Zr<sub>2</sub>Co<sub>2</sub>Au intermetallic (space group P4/mbm, no. 127) / r²SCAN / slowest spin-wave velocity v<sub>sw</sub> 51 km s⁻¹
Hf2Fe3Sn (space group P63/mmc) / r2SCAN with spin–orbit coupling / MAE/V 1.54 MJ/m³ / E<sub>MCA</sub> 0.31 meV per magnetic atom
sodium ruthenium osmium oxide (Na<sub>2</sub>RuOsO<sub>6</sub>) (space group P2<sub>1</sub>/c, no. 14) / r²SCAN / V<sub>zz</sub>(Os) 3.51 ×10²¹ V/m² / EFG asymmetry parameter η at the Os site 0.55 / Os quadrupolar coupling magnitude 72.9 MHz / position of the highest-frequency peak in the osmium NQR spectrum 38.2 MHz
ZnSO<sub>4</sub>·H<sub>2</sub>O (space group C2/c, no. 15), 300 K / r²SCAN / frequency below which phonons contribute 90% of κ<sub>L</sub> in 100 nm grains 223 cm-1
nickel platinum boride (NiPt<sub>3</sub>B) (space group R-3m, no. 166) / r²SCAN / V<sub>zz</sub>(B) -0.37 ×10²¹ V/m² / B quadrupolar coupling magnitude 0.363 MHz / position of the highest-frequency peak in the boron NQR spectrum 0.182 MHz
La<sub>5</sub>Ni intermetallic (space group Cmcm, no. 63) / r²SCAN / V<sub>zz</sub>(Ni) 5.67 ×10²¹ V/m² / EFG asymmetry parameter η at the Ni site 0.02 / Ni quadrupolar coupling magnitude 22.2 MHz / position of the highest-frequency peak in the nickel NQR spectrum 11.1 MHz
Sr<sub>2</sub>RhIrZn<sub>6</sub> intermetallic (space group R-3m, no. 166), 193Ir Mössbauer parameters / r²SCAN / quadrupole splitting (QS) at the Ir site -0.24 mm/s / V<sub>zz</sub>(Ir) -1.58 ×10²¹ V/m² / EFG asymmetry parameter η at the Ir site 0.00
RbNpS2 (space group P63/mmc) / r2SCAN+rVV10 shifted to the HSE06 gap / refractive index at 589 nm 2.37
CuV2O6 (space group C2/c), at 300 K / r²SCAN / median mean free path of heat carriers 4.5 nm / thermal-conductivity-weighted median phonon lifetime 1.9 ps
hexagonal Ta<sub>5</sub>N<sub>6</sub> (0001) on top of monoclinic La<sub>2</sub>Si<sub>2</sub>O<sub>7</sub> (001) / r2SCAN+rVV10 (remark: this method failed a lab check: work of separation) / work of separation 1.83 J m-2
barium bismuth oxide (BaBi<sub>2</sub>O<sub>5</sub>) (space group Cmcm, no. 63) / r2SCAN with spin–orbit coupling (remark: The undoped crystal's own electrons and holes change the coefficient by 10 μV/K or more up to 10²⁰ per cm³ at 300 K, up to 10²¹ at 600 K and up to 10²¹ at 900 K, and the second set's often at heavier doping and lower temperature too. Those values, of which some even have their sign reversed, hang on the overlap, and on giving electrons and holes the same relaxation time. r2SCAN can close a real gap. HSE06 gives these bands no gap) / intrinsic Seebeck coefficient along the c axis at 900 K -19 uV/K
cesium plutonium chloride (CsPu<sub>2</sub>Cl<sub>8</sub>) (space group P4/mmm, no. 123) / HSE06 / computed E<sub>g</sub> 0.78 eV
DyHg3 (space group P63/mmc) / r²SCAN / energy of the lowest plasmon mode 9.34 eV
Co<sub>0.75</sub>Ru<sub>0.25</sub>Si (space group P2<sub>1</sub>3, no. 198), random mixed crystal / r²SCAN / mixing enthalpy 29.0 meV per atom / regular-solution coefficient of the mixing energy 0.309 eV per shared site / net magnetic spin moment μ<sub>spin</sub> 0.13 μB per atom / excess volume relative to Vegard's law 1.5 %
Zn (0001) on top of Ta<sub>3</sub>N<sub>5</sub> (011) (pseudobrookite type) / r2SCAN+rVV10 (remark: this method failed its lab check) / θ<sub>c</sub> 67 deg
NiAs-type MnSe (space group P63/mmc) / r2SCAN with spin–orbit coupling / orbital moment of Mn for c-axis magnetisation 0.015 μB / orbital contribution to the Mn magnetic moment with spins oriented along the a axis 0.015 μB
Ti<sub>2</sub>In<sub>5</sub> intermetallic (space group P4/mbm, no. 127) / r²SCAN / energy of the lowest plasmon mode 13.05 eV / width of the hyperbolic region 0.00 eV
cubic Cu<sub>3</sub>N, using the r²SCAN-relaxed structure / G0W0 from r2SCAN / computed E<sub>g</sub> 0.76 eV [expt.: optical gap = 1.92 eV (anti-ReO3, UV-vis absorption)]
manganese palladium sulfide (Mn<sub>2</sub>Pd<sub>8</sub>S) (space group P4/mmm, no. 123) / r2SCAN with spin–orbit coupling / MAE/V 0.056 MJ/m³ / E<sub>MCA</sub> 0.029 meV per magnetic atom
NaFeTiTe3 (space group P-1) / r²SCAN / Néel temperature T<sub>N</sub> 147 K / Weiss temperature 288 K
K3NO4 (space group Pnma), holes / r2SCAN with spin–orbit coupling (remark: The holes are so heavy that they may hop rather than move in bands, which the calculation assumes) / peak thermoelectric power factor per relaxation time at 900 K 6.0 ×10¹⁰ W/(m K² s)
LaNiAuGe2 (space group P4/nmm), 197Au Mössbauer spectrum / r²SCAN / quadrupole splitting (QS) at the Au site -1.12 mm/s / V<sub>zz</sub>(Au) -10.5 ×10²¹ V/m² / EFG asymmetry parameter η at the Au site 0.00
lutetium aluminum oxide (Lu<sub>3</sub>AlO<sub>6</sub>) (space group Cmc2<sub>1</sub>, no. 36), Cl<sub>O</sub>, 4a site, fractional coordinates 0, 0.46, 0.71, growth limit where the defect forms most readily / r2SCAN with HSE06 band edges / defect formation energy E^f for a mid-gap Fermi level 1.14 eV
indium aluminum antimonide (InAlSb<sub>2</sub>) (space group I-42d, no. 122), H<sub>i</sub> / DD-RSH-CAM / (+/−) thermodynamic transition level above the valence band edge 0.60 eV / (+/−) thermodynamic transition level below the conduction band edge 0.82 eV
magnesium mercury selenide (Mg<sub>3</sub>HgSe<sub>4</sub>) (space group Pmn2<sub>1</sub>, no. 31) / r2SCAN+rVV10 / rms vibrational amplitude of Se in the a direction at 298 K 0.123 Å / √⟨u_b²⟩ of Se at 298 K 0.123 Å / rms displacement of Se along c at 298 K 0.123 Å
LaYAu intermetallic (space group P4/nmm, no. 129), 197Au Mössbauer parameters / r²SCAN / quadrupole splitting (QS) at the Au site 1.44 mm/s / V<sub>zz</sub>(Au) 13.6 ×10²¹ V/m² / EFG asymmetry parameter η at the Au site 0.00
ScIrGa5 (space group P4/mmm) / r²SCAN / Ir quadrupolar coupling magnitude 122 MHz / position of the highest-frequency peak in the iridium NQR spectrum 60.9 MHz
Ga<sub>3</sub>Al<sub>2</sub>P<sub>3</sub>S<sub>3</sub> (space group Pmm2, no. 25), H<sub>i</sub> / HSE06 / (+/−) thermodynamic transition level above the valence band edge 1.85 eV / (+/−) thermodynamic transition level below the conduction band edge 0.82 eV
HfTiO4 (space group P-1), interstitial Ti / r2SCAN with HSE06 band edges (remark: further charges may be stable) / (+/0) thermodynamic transition level below the conduction band edge 0.83 eV
Mn<sub>2</sub>Ni<sub>3</sub>IrGa<sub>2</sub> intermetallic (space group P-4m2, no. 115) / r²SCAN / A^U 5.5
Ima2 Sr2In2O5(100) on F-43m AlAs(110) / r2SCAN+rVV10 / work of separation 1.98 J m-2 / potential step due to the interface dipole -2.86 eV
chromium vanadium molybdenum oxide (CrVMoO<sub>7</sub>) (space group P-1, no. 2), 600 K / r2SCAN+U / κ<sub>L</sub> along a 2.4 W/(m K) / κ<sub>L</sub> along b 1.6 W/(m K) / κ<sub>lat</sub> (c axis) 1.8 W/(m K)